Mg2S2Te3Zn3 (Imm2) by DFT (PBEsol) → harmonic mean of the directional hole effective masses 0.436 m_0, Hill-averaged shear modulus GH 19.96 GPa, Hill Young's modulus EH 52.82 GPa, maximum phonon frequency at Γ (simulation cell) 341.1 cm⁻¹, VRH Poisson's ratio 0.323, polycrystalline longitudinal sound velocity 4.139 km s⁻¹
Ag2CuRu (I-4m2) by DFT (r2SCAN) → magnetic moment per atom 0.5 μB per atom
Cl2Cs2HfI4 (C2/m) by DFT (r2SCAN) → volume per atom 41 Å³ per atom
As2CaNi2Sc (P-3m1) by DFT (PBEsol) → volume per atom 17 Å³ per atom
ordered Zr0.5Ti0.5Al3 (P-6m2) by DFT (r2SCAN) → ρ(300 K) 37 μΩ cm
C2CuLi (P4/mmm) by vdW-DF3-opt2 → density of electronic states g(E) within roughly 0.2 eV on either side of the Fermi level 0.053 states/eV per atom
CuSSeTl (I212121) by PET-MAD-S 1.6 (machine-learned potential) → heat of formation -0.3 eV/atom
tetragonal zirconium oxide by DFT (PBEsol) → directionally averaged lattice thermal conductivity κL at 300 K 5.484 W/(m·K), κL perpendicular to c at 300 K 6.082 W/(m·K), lattice contribution to the c-axis thermal conductivity at 300 K 4.289 W/(m·K), directionally averaged lattice thermal conductivity at 300 K without isotope scattering 5.504 W/(m·K); vs experiment: thermal conductivity = 2.5 W/(m K) (tetragonal, ceramic, 293 K, Y2O3-stabilised (Y-TZP)), thermal conductivity = 3 W/(m K) (tetragonal (Y-TZP), ceramic, yttria-stabilised), thermal conductivity = 2.3 W/(m K) (TZP ceramic)